{"formula": "Rb2NaI3", "sg": "#71", "xc": "r2SCAN+rVV10", "electron mass (along a) [m_e]": 0.33, "electron mass (along b) [m_e]": 0.34, "electron mass (along c) [m_e]": 0.34}
{"formula": "BTO", "sg": "#194", "xc": "r²SCAN", "electron mass (in the ab plane) [m_e]": 0.83, "electron mass (along c) [m_e]": 0.77, "experiment": "BaTiO3 (P4mm): electron mass 6.5 m_e (n-type)"}
{"formula": "Li2EuGeSe2S2", "sg": "#5", "xc": "r²SCAN", "electron mass (at 12° from the normal to the bc plane) [m_e]": 0.41, "electron mass (along b) [m_e]": 0.52, "electron mass (at 12° from c) [m_e]": 0.53}
{"formula": "FrCmTe4", "sg": "#125", "xc": "r2SCAN+rVV10", "electron mass (in the ab plane) [m_e]": 0.55, "electron mass (along c) [m_e]": 4.0}